DFT results

When the MoSi2(10-11) surface reaction MoO2Br2* → MoOBr2* + O* (hexagonal crystal structure, Si-terminated slab) is calculated with RPBE//rev-vdW-DF2 (remark: this method puts whole depositions too far uphill), the reaction energy with each species adsorbed separately is -0.56 eV.